DFT results

PBE+D4 predicts that 6H-ZnS in P63mc (started as P63mc (form 2)) (remark: doubtful: it includes the strain energy of another functional's geometry) has a total energy with respect to the P63mc structure (form 1) of -0.38 meV per atom.
PET-OMat-S (machine-learned potential) gives 3C-silicon carbide a total energy with respect to the P63mc structure (form 1) of -2.24 meV per atom.